Simulation summary

Crystal	Symmetry	Case	Method	Remark	Surface energy [J/m²]	lab value
SnGe2Se2Te	Cmc21	(0 1 0)-oriented surface, slab thickness = 9.1 Å	vdW-DF2	doubtful: it includes the strain energy of another functional's geometry	0.16	-
WRu3CoSi5	P4mm	(110) surface, 4.1 Å film	SG4	doubtful: it includes the strain energy of another functional's geometry	1.89	-
Ru5Rh	Cm	(0 1 0)-oriented surface, slab thickness = 8.1 Å	SOGGA	doubtful: it includes the strain energy of another functional's geometry	3.94	-
NbPtGe	P-6m2	(11-20) surface, 6.5 Å film	r2SCAN	-	1.67	-
YPt2Pd3	R-3m	(0001) surface, 21.1 Å film	HSE06	doubtful: it includes the strain energy of another functional's geometry	1.46	-
AgSbS2	P4mm	(1 0 0)-oriented surface, slab thickness = 8.2 Å	PBEsol	-	0.27	-
Ga4AlP3Sb2	Cm	(0 1 0)-oriented surface, slab thickness = 6.1 Å	PBEsol	-	0.73	-
CoAu3Cu2Sn6	C2/m	(1 0 0)-oriented surface, slab thickness = 19.4 Å	HSE06	doubtful: it includes the strain energy of another functional's geometry	0.87	-
antifluorite Rb2O	Fm-3m	(1 1 0)-oriented surface, slab thickness = 14.2 Å	TM	doubtful: it includes the strain energy of another functional's geometry	0.34	-
InCu3O2	Cmce	(0 1 0)-oriented surface, slab thickness = 11.0 Å	GAM	doubtful: it includes the strain energy of another functional's geometry	0.11	-
Y2Pd2In	P4/mbm	(1 0 0)-oriented surface, slab thickness = 15.3 Å	r²SCAN-L	doubtful: it includes the strain energy of another functional's geometry	1.31	-
Cd3ZnS3Te	R3m	(11-20)-oriented surface, slab thickness = 12.4 Å	r2SCAN	doubtful: it includes the strain energy of another functional's geometry	0.65	-
Fe2GeO5	Cmcm	(0 1 0)-oriented surface, slab thickness = 9.8 Å	r2SCAN	-	1.09	-
Au2GaSb	I-42d	(1 1 0)-oriented surface, slab thickness = 6.4 Å	rMS-RPBEl	doubtful: it includes the strain energy of another functional's geometry	0.31	-
ScRhPtIn	I-4m2	(1 0 0)-oriented surface, slab thickness = 8.5 Å	HSE12s	doubtful: it includes the strain energy of another functional's geometry	1.58	-
NiVO4	C2/c	(1 1 0)-oriented surface, slab thickness = 4.5 Å	BLYP	doubtful: it includes the strain energy of another functional's geometry	0.39	-
NiAu5In4	C2/m	(1 1 0)-oriented surface, slab thickness = 11.8 Å	HISS	doubtful: it includes the strain energy of another functional's geometry	0.78	-
Y3Pt	Pnma	(001) surface, 6.4 Å film	r²SCAN+rVV10	-	1.33	-
MgTaNi2	P4/mmm	(110) surface, 6.5 Å film	r2SCAN	-	1.80	-
Al2SbBi	I-42d	(110) surface, 17.7 Å film	LDA	doubtful: it includes the strain energy of another functional's geometry	0.64	-
CdSn3Se4	P4/mmm	(110) surface, 14.7 Å film	r²SCAN+SOC	doubtful: it includes the strain energy of another functional's geometry	0.20	-
Ge11C	C2	(1 0 0)-oriented surface, slab thickness = 4.1 Å	WC	doubtful: it includes the strain energy of another functional's geometry	0.60	-
Ba2SrCa	P4mm	(1 1 0)-oriented surface, slab thickness = 10.1 Å	WC	-	0.59	-
Gd2Si2O7	P21/c	(010) surface, 11.0 Å film	r2SCAN	-	1.11	-
Ba2AgCu	R3m	(11-20)-oriented surface, slab thickness = 6.9 Å	r²SCAN+SOC	doubtful: it includes the strain energy of another functional's geometry	0.52	-
Mn5FeCo6	Cmmm	(0 1 0)-oriented surface, slab thickness = 11.9 Å	r2SCAN	-	2.41	-
Fr2Pd3Te4	Fmmm	(110) surface, 6.0 Å film	r²SCAN+SOC	doubtful: it includes the strain energy of another functional's geometry	0.50	-
KAgF3	Pnma	(1 0 0)-oriented surface, slab thickness = 12.3 Å	PBEsol	-	0.24	-
KSrBi	P63/mmc	(10-10)-oriented surface, slab thickness = 5.1 Å	r2SCAN	-	0.80	-
ZnSe	Pmmn	(0 1 0)-oriented surface, slab thickness = 12.3 Å	HSE06	-	0.19	ZnSe (F-43m): surface energy 0.6 J/m² ((110) face, fracture energy, fracture experiments)
La2Pd6Al	P-3m1	(10-10) surface, 19.8 Å film	rMS-RPBEl	doubtful: it includes the strain energy of another functional's geometry	1.23	-
Sn5As4P	I4/mmm	(1 0 0)-oriented surface, slab thickness = 8.0 Å	r²SCAN+SOC	doubtful: it includes the strain energy of another functional's geometry	0.47	-